Simulation summary

Ta2WCo9 (R3m, No. 160) by MS2 => density of states within about 0.4 eV of the Fermi level 0.707 states/eV per atom
FeCo2Ni (P4/mmm, No. 123) by LDA => density of states within about 0.2 eV of the Fermi level 1.054 states/eV per atom, mean Fermi velocity 2.951 10⁵ m/s, spin polarisation near the Fermi level -38.00 %, largest spin moment on one atom 2.468 μB
MgZnO2 (Pm), +2% biaxial strain in the (010) plane by rigid-ion Morse (force field) => volume 12.0 Å³/atom
Pb4GeSn3 (P2, No. 3) by r²SCAN => density 7.087 g/cm³, mean distance to the nearest neighbour 2.806 Å, lattice constant a 6.618 Å, lattice constant b 6.657 Å, lattice constant c 6.689 Å, β of the conventional cell 90.35 °
NdB6 (Pm-3m) by MACE-MPA-0 (machine-learned potential) => shear modulus (Hill average) 90.64 GPa, Young's modulus (Hill average) 236.2 GPa, elastic constant C11 404.2 GPa, elastic constant C12 97.89 GPa, elastic constant C44 62.89 GPa; vs observed: C11 = 469 GPa (single crystal, 200 K, ultrasonic), C12 = 73 GPa (single crystal, 200 K, ultrasonic), C44 = 59 GPa (single crystal, 200 K, ultrasonic)
wurtzite SiGe (P63mc) by GFN1-xTB (tight binding) => mean electron mass 0.26 m_e
AgCu5I6 (Pm, No. 6), +1.5% uniaxial strain along [010], other dimensions held by GFN1-xTB (tight binding) => hole mass (harmonic mean over directions) 0.877 m_e, energy relative to the unstrained cell 1.606 meV/atom, uniaxial stress, positive in tension 1.111 GPa
PtGa4 (Fmmm) by revTPSS => energy of formation -0.28 eV/atom